{"compound": "SrSbO3", "space_group": "C2/m", "method": "SevenNet-l3i5 (machine-learned potential)", "cell volume per atom [Å³/atom]": 14.8}
{"compound": "orthorhombic ordered Ba1.5Sr0.5SnO4", "space_group": "Amm2, No. 38", "method": "SevenNet-0 (machine-learned potential)", "formation energy [eV atom⁻¹]": -2.39}
{"compound": "rhombohedral Ba2SrZn2Ga2", "space_group": "R-3m, No. 166", "system": "neutral strontium-site vacancy, 28-atom simulation cell", "method": "DFT (r2SCAN)", "D(E) averaged from about 0.4 eV below to about 0.4 eV above EF [states/eV per atom]": 0.808}
{"compound": "Si8C2SnGe5", "space_group": "Fmm2", "method": "DFT-PBEsol", "cell volume per atom [Å³/atom]": 18.7}
{"compound": "monoclinic AlSbSe4", "space_group": "C2/m, No. 12", "system": "neutral selenium-site vacancy (next to 2 Al and 1 Sb), 36-atom simulation cell", "method": "HSE06+D3(BJ)", "D(E) averaged from about 0.4 eV below to about 0.4 eV above EF [states/eV per atom]": 0.219}
{"compound": "TaWGe", "space_group": "P31m", "system": "Hf substituting for Ta, 1 in 9", "method": "hybrid DFT (HSE06)", "D(E) averaged from about 0.4 eV below to about 0.4 eV above EF [states/eV per atom]": 0.322}
{"compound": "cubic IrRhAl2", "space_group": "Fm-3m, No. 225", "system": "(110) slab, 6.3 Å thick", "method": "sX-LDA", "work function [eV]": 4.96}
{"compound": "triclinic Ba2SrIn2As4", "space_group": "P-1, No. 2", "system": "neutral strontium-site vacancy, 36-atom supercell, referenced to the pure elements", "method": "r²SCAN+SOC", "remark": "doubtful: it includes the strain energy of another functional's geometry", "formation energy E_f [eV]": 4.05}